Formula  Space group  Case  Method  Computed band gap E_g [eV]  experimental value
Co2Pd2SbAs  P4mm  -  HISS  0.00  -
1T-HfTe2  P-3m1  -2.4% biaxial strain in the (0001) plane  DFT (LDA)  0.00  -
Zr4ZnC2Bi  P-6m2, hexagonal  -  hybrid DFT (HSE06)  0.00  -
Zr2Pt2S7Se  Cm, monoclinic  P = 4 GPa  hybrid DFT (HSE06)  1.15  -
AlB2-type NbB2  P6/mmm  +4.5% shear strain between [11-20] and [0001]  optPBE-vdW  0.00  unstrained NbB2 (AlB2 type, P6/mmm): band gap = 0 eV (a metal, no gap)
cerium(III) nitride  Fm-3m, cubic  biaxial ε_∥ = -1%, (111) plane  DFT (LDA)  0.00  unstrained CeN (Fm-3m): band gap = 0 eV (a metal, no gap)
BeCuGaSe3  Cc, monoclinic  under biaxial strain of +1% in the (001) plane, other dimensions fixed  PBE0  2.67  -
Pb3Mg3SSe5  P3m1, trigonal  +4.5% [0001]/[1-100] shear strain  revPBE0  1.53  -